{"formula": "aqueous Ge(SiH3)3-OH + HF + H3O⁺ reaction (Ge–O cleavage, SiGe cluster model)", "case": "3 more waters included explicitly, 1 mol dm⁻³ etchant with its components already associated, proceeds associatively", "xc": "ωB97M-V/C-PCM//B3LYP-D4", "remark": "this method missed its lab check", "Gibbs energy of the reactant complex relative to the separated reactants (25 °C) [kJ/mol]": 8.0, "Gibbs energy of the intermediate relative to the separated reactants (adduct, 25 °C) [kJ/mol]": 5.9, "Gibbs energy of the product complex relative to the separated reactants (25 °C) [kJ/mol]": 0.8}
{"formula": "a-InGaZnO (In:Ga:Zn = 1:1:2)", "case": "In atom (bonded to 5 O; 2.60 Å from the defect) at two interstitial H from a split H2 (charge 0; as one H on metal and a hydroxyl; the metals nearest to either H are Zn at 1.6 Å, Zn at 2.5 Å, In at 2.6 Å, In at 2.6 Å and In at 2.8 Å)", "xc": "DFT (r2SCAN)", "remark": "such values missed their lab check, which had only other elements; a learned potential made the glass", "quadrupole coupling C_Q of ¹¹⁵In [MHz]": -123, "field-gradient asymmetry η": 0.79}
{"formula": "pristine TiN(100)", "case": "surface Ti atom (bonded to 5 N and H; 0.1 Å below the adsorbate-free surface's top heavy atom) beside the adsorbed product of the step Si2H6 → SiH3* + SiH3*, θ = 0.86 nm⁻²", "xc": "r2SCAN ΔSCF on r2SCAN+rVV10 geometries", "remark": "its lab check passed, but had no case like this; its calibration, in a metal, may not carry over; the product may have lower forms", "core-level Ti 2p3/2 binding energy (from the Fermi level, calibrated to one measured line) [eV]": 454.68}
{"formula": "COOH on N(CH3)2-precovered Mo(110) (4.5 N(CH3)2/nm²)", "case": "1.12 nm² surface supercell", "xc": "RPBE//rev-vdW-DF2", "remark": "the same calculation in rev-vdW-DF2 missed its lab check on clean surfaces; the layer rearranges into a higher form than its reference, and a lower one may exist", "formation energy (against H2O(g), CH4(g) and H2(g)) [eV]": 2.42, "change in adsorption energy from the clean surface (positive if weaker) [eV]": 0.88}